{"compound": "Ni5Te2O12", "space_group": "C2", "method": "r2SCAN+U", "net spin moment [μ_B/atom]": 0.00}
{"compound": "ZnCePO", "space_group": "R-3m", "method": "r²SCAN", "net spin moment [μ_B/atom]": 0.00}
{"compound": "AlCo2Hf2", "space_group": "Immm", "method": "r²SCAN", "net spin moment [μ_B/atom]": 0.00}
{"compound": "PdSrCsF6", "space_group": "Imma", "method": "r²SCAN", "net spin moment [μ_B/atom]": 0.00}
{"compound": "Ir4RhLa8", "space_group": "R-3m", "method": "r²SCAN", "net spin moment [μ_B/atom]": 0.04}
{"compound": "Y2CoIr3Ga4", "space_group": "P-4m2", "method": "r²SCAN", "net spin moment [μ_B/atom]": 0.00}
{"compound": "GdKO2", "space_group": "P63/mmc", "method": "r²SCAN", "net spin moment [μ_B/atom]": 0.00}
{"compound": "Ga3Pt12Mo", "space_group": "P4/mmm", "method": "r²SCAN", "net spin moment [μ_B/atom]": 0.04}